Calculated properties

According to PBEsol, Ag<sub>2</sub>Ca<sub>4</sub>Sr (space group #11) has an electronic density of states near the Fermi level (within about 0.4 eV) of 0.862 states/eV per atom.

At the HSE12 level, an ultrathin sheet of ordered Hf<sub>0.6</sub>Zr<sub>0.4</sub>S<sub>1.6</sub>Te<sub>0.4</sub> (space group #8) (2 ML) shows an ionization energy of 5.62 eV.

At the r2SCAN level, Mg2Ag4Ga2OF13 (space group Pm) (middle pair) shows a calculated largest energy gap near the Fermi level of 1.474 eV and a calculated energy gap between occupied and unoccupied states of 0.204 eV.

According to PBEsol, Ag4CuS2 (space group R-3m) has a volume per atom of 17.4 Å3/atom.

According to r2SCAN, Sn substituting for As (site 3 of 3) in Al6P2As3Sb (space group P3m1) (1 in 9) has a calculated largest energy gap near the Fermi level of 0.893 eV and a calculated energy gap between occupied and unoccupied states of 0.000 eV.

According to PBEsol, In<sub>2</sub>Pd<sub>4</sub>SnSbBi<sub>2</sub> (space group #8) has a formation enthalpy of -0.36 eV atom⁻¹.

At the HSE06 level, a neutral In vacancy (site 1 of 2) in InAl2AsSb2 (space group P1) (24-atom cell) shows a calculated largest energy gap near the Fermi level of 0.401 eV and a calculated energy gap between occupied and unoccupied states of 0.000 eV.

According to PBEsol, a neutral Bi antisite on the Cu site (Bi<sub>Cu</sub>) in Y<sub>2</sub>CuGeBi (space group #194) (supercell size: 30 atoms, reference: pure elements) has an E<sub>form</sub> of 1.88 eV.

At the PBEsol level, Fe<sub>2</sub>Ti<sub>4</sub>As<sub>3</sub> (space group #38) shows a net magnetization of 0.24 μB per atom.

According to r2SCAN, substitutional Sb on the Bi site (Sb<sub>Bi</sub>) in BiScCa<sub>2</sub>O<sub>6</sub> (space group #14) (1 out of 4) (remark: doubtful) has a substitutional energy of -2.72 eV.

At the r2SCAN level, Ga substituting for In (site 2 of 2) in CoIn (space group P6/mmm) (1 in 18) shows an electronic density of states near the Fermi level (within about 0.4 eV) of 0.551 states/eV per atom, a degree of spin polarisation around E<sub>F</sub> of -50.10 %, a total spin magnetic moment of the cell of 28.72 μB and a maximum site-projected spin moment of 1.715 μB.

According to r2SCAN, a neutral O vacancy (site 1 of 3) in SrHfP2O8 (space group C2/m) (36-atom cell) has a calculated largest energy gap near the Fermi level of 4.106 eV and a calculated energy gap between occupied and unoccupied states of 4.106 eV.